An O atom (bonded to 1 Ga and 2 Zn at 1.83 to 1.92 Å) in amorphous InGaZnO4 of low density (4.75 g/cm³) (defect-free, quenched sample 2) was studied in LAK on r2SCAN geometries (remark: such values missed their lab check; a learned potential made the glass), where its ¹⁷O C_Q equals 4.78 MHz.